Simulation summary

According to r2SCAN+rVV10, the reaction Zn* + F* + H2O(g) → Zn(OH)* + HF(g) at a top Zn atom (originally bonded to 5 F) on ZnF2(110) (1.65 nm² cell) (remark: not checked against measurements) has an energy of reaction for ligand uptake of 0.05 eV.

According to DD-r2SCAN, the hafnium-fluorine pair (Hf_{Si}–F_{O}) in low quartz (silica) (in its lowest form at each charge) (remark: not checked against measurements) has a transition level ε(+/-) measured from the VBM of 7.00 eV, a pressure coefficient of the (+1/-1) charge transition level with respect to the valence band edge of 76 meV/GPa and a pressure coefficient of EC − ε(+1/-1) of 53 meV/GPa.

According to r2SCAN+rVV10//rev-vdW-DF2, CoCl adsorbed on Co/Si-terminated CoSi(100) precovered with 5.1 I per nm² (1.17 nm² cell) (remark: the same calculation in rev-vdW-DF2 missed its lab check on clean surfaces; the energy of spin polarization is rev-vdW-DF2's; the search may have missed a lower arrangement of the layer; the slab's lower magnetic state isn't used) has an E_form (ref. Co(s), HCl(g), H₂(g)) of -0.29 eV and a ΔΔE_ads vs. clean surface (positive = weaker binding) of 0.38 eV.

At the TASK level, the oxygen interstitial (O_i) in the vicinity of the bixbyite In₂O₃(001)–amorphous Al₂O₃ interface (2.7 Å into the amorphous Al2O3 from interface 2, bonded to 1 Al + 1 In + 1 O at charge +2, bonded to 2 Al + 2 In at charge -2) (remark: one site in one model; includes a wider rearrangement of the stack; the defect moves or rebonds away from this site; not converged with the cell's size; its depth differs with its charge; the same calculation in HSE06 missed its lab check) shows an E(0/-2) − EV in bixbyite In₂O₃ of 2.00 eV.

According to r2SCAN meta-GGA, interstitial H near the interface of Si3N4 on Si(001) (0.4 Å into the amorphous Si3N4 from interface 1, bonded to 1 N at charge +1, bonded to 1 Si at charge -1) (remark: one site in one model; its depth differs with its charge; the same calculation in HSE06 missed its lab check) has an ε(+1/-1) − E_VBM, Si of 0.70 eV.

According to ωB97M-V/C-PCM//B3LYP-D4, the aqueous cleavage of the Ta-O bond of TaO(OH)2-OTaO(OH)2 (a cluster model of Ta2O5) by HF2⁻ (1 further explicit water, etchant at 1 mol/L, a path on which the metal first binds the new group) (remark: this method missed its lab check; includes the metal's uptake of water; the metal may hold too few waters; with so few waters the separated reactants lie too high, so the etchant seems too reactive; forms with a further bridge, which can be much lower, were left out) has a G_rel of the reactant complex (RC) at 25 °C, with the infinitely separated reactants set to zero of -30.1 kJ mol⁻¹, a Gibbs energy of activation Δ‡G for TS1 measured from the isolated reactants (formation of the Ta-F bond, 25 °C) of -32.7 kJ mol⁻¹, a relative free energy ΔG of IM1 at 25 °C (bond still intact, new ligand other than water at the metal centre, separated reactants taken as zero) of -111.9 kJ mol⁻¹, a free energy of the second transition state (Ta–F bond formation and hydrogen transfer) with respect to the isolated reactants at 25 °C of -95.7 kJ mol⁻¹, a Gibbs energy of the 2nd intermediate with respect to the infinitely separated reactants at 25 °C (bond retained, new group other than water coordinated to the metal) of -174.8 kJ mol⁻¹ and a free energy at 25 °C of the third activated complex (cleavage of the Ta-O bond) with the separated reactants taken as zero of -97.0 kJ mol⁻¹.

According to optB88-vdW//rev-vdW-DF2, the reaction 1/2 [RhCl(CO)2]2(g) + 2 AlI3(g) → RhAl(s) + AlClI2(g) + 2 CO(g) + 2 I2(g) (remark: this method missed its lab check, putting depositions too far uphill) has a ΔrG at 200 °C, pi = 1 bar for every gas of 0.64 eV, a ΔrG at 300 °C, pi = 1 bar for every gas of 0.33 eV and a ΔrG at 400 °C, pi = 1 bar for every gas of 0.02 eV.

According to RPBE ΔSCF on r2SCAN+rVV10 geometries, a C atom (in CH3; bonded to 3 H, and to Pt of the surface) of the adsorbed product of the step OMe* → O* + CH3* (earlier: OMe is adsorbed alone) on bare Pt(111) (coverage 0.94 per nm²) (remark: the program warned about the relaxation's electronic state; the product may have lower forms) has a C 1s core-level binding energy (CLBE, Fermi-level reference, aligned to one measured peak) of 283.07 eV.

At the PBEsol on HSE06 geometries level, the lanthanum-carbon pair (La_{Hf}–C_{O}) in ferroelectric orthorhombic hafnia (charge 0, spin 1/2, on the O site with 4 Hf at a mean 2.18 Å, about C1 symmetry, nucleus: O with 4 Hf at 2.13 to 2.40 Å, 2.52 Å from the atom with the most spin) (remark: the electron may be partly the host's own) shows an isotropic ¹⁷O HFCC of -18.5 MHz, a ¹⁷O dipolar hyperfine coupling T (A∥ = a_iso + 2T) of -8.24 MHz, a nuclear quadrupole coupling constant of ¹⁷O of -0.88 MHz and a net spin within the atom's Voronoi cell of 0.054 electrons.

At the r2SCAN with HSE06 band edges level, a copper atom occupying a gallium lattice site in ordered Ga₀.₇₅Al₀.₂₅P [P-43m, cubic] (an ordered alloy, in the growth that favours it most, with chemical potentials relative to the elements of -0.08 eV for Cu and -0.84 eV for Ga) (remark: not checked against measurements) shows a defect formation energy of the 0 charge state for EF at the valence band edge of 1.64 eV and a defect formation energy of the -2 charge state for EF at the valence band edge of 3.32 eV.

According to r2SCAN with semicore states, a Ga atom (bonded to 4 O at 1.81 to 1.90 Å) in amorphous In-Ga-O with In:Ga = 1:5 (defect-free, quenched sample 4) (remark: such values missed their lab check; a learned potential made the glass) has a C_Q(⁷¹Ga) of 17.9 MHz.

At the ωB97M-V/SMD//B3LYP-D4 level, the aqueous oxidation of the Ge-Si bond of GeH2-Si on an edge of a ten-atom cage cut from silicon and capped with H, as on a (100) face, with Si elsewhere (a cluster model of SiGe) by H2O2 (3 further explicit waters, etchant at 1 mol/L, an alternative to the lowest path found, one-step oxidation) (remark: this method missed its lab check; ωB97M-V's barriers for Ge and SiGe are far above those from measured etch rates) shows a Gibbs free energy barrier at 25 °C (largest rise from the reactants or any preceding minimum) of 148.9 kJ mol⁻¹.

According to RPBE//r2SCAN+rVV10, the reaction N-H* + SiBr4 → N-SiBr3* + HBr (first ligand exchange) on β-Si₃N₄(0001) functionalized with 6.0 NH₂ and 6.0 NH per square nanometer (1.50 nm² cell) (remark: not checked against measurements) has an adsorption energy prior to reaction (negative values indicate binding) of 0.27 eV, an E_rxn (non-interacting reactants to non-interacting products) of 0.41 eV and a net energy change for adsorption plus surface reaction, starting from separated reactants and excluding product desorption of 1.29 eV.

According to HSE06 hybrid DFT, the tellurium-gallium pair (Te_{Si}–Ga_{Si}) in silicon (Si) (charge 0, spin 1/2, about C3v symmetry, nucleus: Te with 3 Si at 2.61 to 2.62 Å and 1 Ga at 2.72 Å, part of the defect, 2.61 Å from the atom with the most spin) (remark: the cell is far too small for this state; sensitive to the k-mesh) has a net spin within the atom's Voronoi cell of 0.024 electrons, a s-orbital spin population in the atom's PAW sphere of 0.029 electrons, a p-orbital spin population in the atom's PAW sphere of -0.009 electrons and a d contribution to the site's PAW-sphere spin magnetisation of 0.002 electrons.

At the r2SCAN on HSE06 geometries level, Li on Al's site in wurtzite AlN [P63mc] (charge 0, spin 1, about Cs symmetry) shows a combined contribution of all aluminum atoms to the net spin magnetisation of -0.01 electrons, a combined contribution of all lithium atoms to the net spin magnetisation of 0.06 electrons and a combined contribution of all nitrogen atoms to the net spin magnetisation of 1.95 electrons.

At the r2SCAN meta-GGA level, an O atom (bonded to 4 In; to 3 In without the defect; 2.86 Å from the defect) at interstitial H (charge -1; as H on metal; nearest metals In at 1.8 Å, In at 2.3 Å, In at 2.4 Å, In at 3.6 Å and In at 3.7 Å) in amorphous In-Zn-O with In:Zn = 5:1 (remark: such values missed their lab check; a learned potential made the glass; usually not the lowest form at this charge; includes a lasting rearrangement of the glass) shows a NQCC C_Q for ¹⁷O of 2.48 MHz and a quadrupole asymmetry parameter η of 0.67.

At the HSE06 on r2SCAN+rVV10 geometries level, zinc blende ZnO co-doped with 4.17% Na and 4.17% Ga on the cation sites (stress-free, one quasi-random Zn44Na2Ga2O48 cell) (remark: not checked against measurements) shows a VBM position with the wurtzite VBM as zero, anion-aligned of 0.34 eV and a CBO with respect to the wurtzite phase (anion-aligned, positive if higher than in wurtzite) of -0.14 eV.

At the r2SCAN+rVV10 on r2SCAN geometries level, Co interstitial in a-GeSe (mean over cells' lowest sites) (remark: not checked against measurements; a learned potential made the glass; charge or spin leaves the guest in some cells; an electronic state is unsure) shows a transition level ε(0/-) measured from the VBM of 0.63 eV.

According to LAK on r2SCAN geometries, an O atom (bonded to 1 Ga and 2 Zn at 1.78 to 1.92 Å) in amorphous Ga-Zn oxide (Ga:Zn = 1:1) (defect-free, quenched sample 4) (remark: such values missed their lab check; a learned potential made the glass; the sign means little, as η is near 1) has a NQCC C_Q for ¹⁷O of -3.40 MHz.

At the DFT-LDA level, wurtzite Al0.67Sc0.33N with Ti on 8.33% of the cation sites and C on 8.33% of the anion sites (stress-free, one quasi-random Al28Sc16Ti4C4N44 cell, uniform polarization reversal through the layered hexagonal structure) (remark: the same calculation in r2SCAN+rVV10 missed its lab check; real films switch at far lower fields) shows a homogeneous-switching coercive field from the path's steepest slope, forward of 5.5 MV/cm and an intrinsic coercive field from the maximum slope of the switching path, backward of 1.9 MV/cm.

At the r2SCAN+rVV10 level, perovskite SrTiO3 with 4 Bi for Sr and 4 Sc for Ti in 8 formula units (one quasi-random cell, stress-free, space group Cc) (remark: not checked against measurements) shows a computed VBM–CBM gap of 3.28 eV.

At the r2SCAN with semicore states level, a Zn atom (bonded to 4 O at 1.92 to 2.02 Å) (the lower in coupling of 2 such) in amorphous In-Zn-O with In:Zn = 1:3 (defect-free, quenched sample 6) (remark: such values missed their lab check; a learned potential made the glass) shows a QCC C_Q for Zn-67 of 7.5 MHz.

According to HSE06 on r2SCAN geometries, an In atom (with a share of the trapped electrons; neighbours O at 2.17, 2.18, 2.19 and 2.30 Å; nearest metal In at 2.87 Å; 2.07 Å from the defect) at an O vacancy holding one H (charge -1; as H on metal; the missing O was bonded to 4 In; nearest metals In at 2.0 Å, In at 2.1 Å, In at 2.3 Å, In at 2.4 Å and In at 3.8 Å) in amorphous In-Ga-O with In:Ga = 1:1 (remark: such values missed their lab check, which had only other elements; a learned potential made the glass; it may ionize in a larger cell; metals trap two of the electrons, and in HSE06 such forms are almost never as stable as charge +1) has a quadrupole coupling constant C_Q of ¹¹⁵In of 365 MHz and a quadrupole asymmetry parameter η of 0.59.

At the r2SCAN meta-GGA level, a regular gallium–oxygen bond near the interface of SiO₂ on the polar faces of GaN (0.0 Å into the GaN from interface 1, the Ga face, (0001), of GaN against SiO2, total charge 0, reaction: Ga-O + H2O → Ga-OH + H-O) (remark: one path at one site in one model; not checked against measurements) shows an IS energy referenced to the separated reactants, neutral site and gas-phase H₂O of -1.49 eV and an ETS relative to neutral site + H₂O(g) of -1.36 eV.

According to rev-vdW-DF2, the formation of CH₃O* and H* from CH₃OH* on the Ru(0001) slab with Cp preadsorbed at a surface density of 1.9 nm⁻² (1.59 nm² cell) (remark: not checked against measurements) has a ΔE of reaction with adsorbates at infinite separation of -0.69 eV.

According to binary-encounter-Bethe (BEB) theory on G0W0 levels//ωB97X-D3(BJ), gaseous SiH2(OEt)2 (name: diethoxysilane) (remark: not checked against measurements) has a total cross section for ionization by electron impact at 100 eV of 18.2 Å², a total cross section for ionization by electron impact at 200 eV of 14.6 Å², a total cross section for ionization by electron impact at 500 eV of 8.66 Å² and a total cross section for ionization by electron impact at 1000 eV of 5.27 Å².

At the LAK on r2SCAN geometries level, an O atom (bonded to 4 In; 3.12 Å from the defect) at an O vacancy (charge +2; the missing O was bonded to 4 In; nearest metals In at 2.3 Å, In at 2.4 Å, In at 2.5 Å, In at 2.8 Å and In at 3.0 Å) in amorphous In-Ga-O with In:Ga = 2:1 (remark: such values missed their lab check; a learned potential made the glass) shows a NQCC C_Q for ¹⁷O of 3.66 MHz.

At the rev-vdW-DF2 level, Rh(cod)Cp adsorbed on Rh(100) (cod: 1,5-cyclooctadiene) (remark: this method missed its lab check on binding energies) shows a ΔG of adsorption at 200 °C and a pressure of 10 Pa, harmonic adsorbate model of -0.67 eV, a ΔG of adsorption at 300 °C and a pressure of 10 Pa, harmonic adsorbate model of -0.39 eV and a ΔG of adsorption at 400 °C and a pressure of 10 Pa, harmonic adsorbate model of -0.12 eV.

At the DD-RSH-CAM level, a platinum atom occupying a bismuth lattice site in tellurobismuthite (bismuth telluride) (remark: spin-orbit coupling matters here, and is left out; less sure for a partly filled d or f shell; this method missed its lab check) shows a transition level ε(+/-) measured from the VBM of 0.45 eV and a transition level ε(+/-) measured down from the CBM of 0.25 eV.

According to ωB97X-D3(BJ), the reactant complex of the gas-phase ligand exchange TiHCpCl2 + BH3 → TiH2CpCl + BH2Cl (singlet) has an entropy relative to the separated reactants at 298 K and 1 bar of -162.7 J/(mol K), a length of the additional Ti-B bond between the two reactants of 2.14 Å, a bond order (Mayer) of the additional Ti···B bonding interaction between the reactants of 0.67, a length of the additional Ti-H bond between the two reactants of 2.07 Å, a bond order (Mayer) of the additional Ti···H bonding interaction between the reactants of 0.21 and a length of the additional H-B bond between the two reactants of 1.26 Å.

According to r2SCAN meta-GGA, a helium interstitial in titanium disilicide (TiSi₂) [Cmcm, orthorhombic] (most stable site, He next to 5 Si) has a He vibrational energy ħω (lowest of three modes, frozen host lattice) of 87 meV, a second-lowest of the three local vibrational mode energies of He (host atoms fixed) of 89 meV and an energy of the highest of the three local vibrational modes of He in a frozen host lattice of 97 meV.

At the PBEsol on HSE06 geometries level, the cadmium-arsenic pair (Cd_{Ga}–As_{N}) in gallium nitride (GaN) (charge 0, spin 1/2, about Cs symmetry, nucleus: Ga with 4 N at 1.93 to 1.95 Å, 4.93 Å from the atom with the most spin, mean of 2 alike) shows a ⁶⁹Ga quadrupole coupling constant of -5.42 MHz and a net spin within the atom's Voronoi cell of 0.005 electrons.